First-principles data

With r²SCAN, we obtain for Tb2Ni2Sn in Immm a total DOS at the Fermi energy calculated with SOC of 0.63 per eV per atom. With r²SCAN, we obtain for La2Pt3Ga in Fmmm a total DOS at the Fermi energy calculated with SOC of 0.57 per eV per atom. With r²SCAN, we obtain for La2Pd4AuZn3 in #115 a total DOS at the Fermi energy calculated with SOC of 0.45 per eV per atom. With r²SCAN, we obtain for TaW5 in #65 a total DOS at the Fermi energy calculated with SOC of 0.33 per eV per atom and a binding energy per atom relative to free atoms (SOC included) of 7.66 eV per atom.